crystal & space group & method & formation energy [eV/atom] \\
\hline
CaMoSrTe₄ & #2 & r2SCAN & -0.99 \\
BLu₃Sn & #221 & r2SCAN & -0.59 \\
CoLi₂Sn₅ & #5 & r2SCAN & -0.02 \\
Pt2CrO7 & P-3 & r2SCAN+rVV10 & -1.01 \\